r2SCAN gives Sc12Co2Ru2IrSn [Immm, No. 71] (remark: the magnetic order is undecided) a highest magnetic moment on any atom of 0.16 μ_B, a μ_0M_s of 0.00 T, an absolute spin polarisation at the Fermi level of 2 % and an energy advantage of parallel spin alignment over the best alternative arrangement of 0.0 meV per magnetic atom.
HSE06 predicts that Ni7O8 [Fm-3m, No. 225] has a highest magnetic moment on any atom of 1.68 μ_B, a μ_0M_s of 0.00 T and an energy advantage of parallel spin alignment over the best alternative arrangement of -101 meV per magnetic atom.
r2SCAN+U gives Ni3Rh2O6 [C2/m, No. 12] a highest magnetic moment on any atom of 1.65 μ_B, a μ_0M_s of 0.00 T and an energy advantage of parallel spin alignment over the best alternative arrangement of -10 meV per magnetic atom.
As measured, V2O3 (R-3c) has an ordered moment of 1.2 μB (for V). r2SCANh gives corundum-type V2O3 [R-3c, No. 167] (remark: the magnetic order is undecided) a highest magnetic moment on any atom of 1.45 μ_B, a μ_0M_s of 0.00 T and an energy advantage of parallel spin alignment over the best alternative arrangement of -29.3 meV per magnetic atom.
r2SCAN+U+rVV10 predicts that CuNiO2 [C2/m, No. 12] has a highest magnetic moment on any atom of 1.65 μ_B, a μ_0M_s of 0.00 T and an energy advantage of parallel spin alignment over the best alternative arrangement of -106 meV per magnetic atom.
r2SCAN predicts that AlTcSi23O47 [P1, No. 1] has a highest magnetic moment on any atom of 1.26 μ_B and a μ_0M_s of 0.03 T.
r2SCAN+U+rVV10 gives Cu5ZnRuV6O23 [P21, No. 4] a highest magnetic moment on any atom of 1.91 μ_B, a μ_0M_s of 0.00 T and an energy advantage of parallel spin alignment over the best alternative arrangement of -4 meV per magnetic atom.
r2SCAN predicts that LuY2Ni [Pnma] has a highest magnetic moment on any atom of 0.08 μ_B, a μ_0M_s of 0.07 T, an absolute spin polarisation at the Fermi level of 14 % and an energy advantage of parallel spin alignment over the best alternative arrangement of 5 meV per magnetic atom.
r2SCAN gives K3Sr5Ge4Ta4O24 [P-6m2, No. 187] (remark: the magnetic order is undecided) a highest magnetic moment on any atom of 0.10 μ_B, a μ_0M_s of 0.02 T and an absolute spin polarisation at the Fermi level of 92 %.
r2SCAN gives EuMg11Si12O36 [Pmm2] (remark: the magnetic order is undecided) a highest magnetic moment on any atom of 6.58 μ_B, a μ_0M_s of 0.16 T and an energy advantage of parallel spin alignment over the best alternative arrangement of 0.0 meV per magnetic atom.
r2SCAN predicts that Ni48Ag13Ge18 [P-3, No. 147] (remark: the magnetic order is undecided) has a highest magnetic moment on any atom of 0.07 μ_B, a μ_0M_s of 0.02 T, an absolute spin polarisation at the Fermi level of 27 % and an energy advantage of parallel spin alignment over the best alternative arrangement of 0.0 meV per magnetic atom.
r2SCAN predicts that MgMn4Sc3Ti4O16 [P2/m, No. 10] has a highest magnetic moment on any atom of 3.96 μ_B, a μ_0M_s of 0.00 T, an absolute spin polarisation at the Fermi level of 0.00 % and an energy advantage of parallel spin alignment over the best alternative arrangement of -33.9 meV per magnetic atom.